1. cubic ordered Mg0.25Cd0.75O [Pm-3m]: GGA-PBEsol (remark: doubtful: the cell and its end members may not have kept one structure) energy relative to the composition-weighted average of MgO and CdO in their Fm-3m forms 87.82 meV atom⁻¹
2. tetragonal ordered Mg0.5Cd0.5O [P4/mmm]: GGA-PBE energy relative to the composition-weighted average of MgO and CdO in their Fm-3m forms 136.7 meV atom⁻¹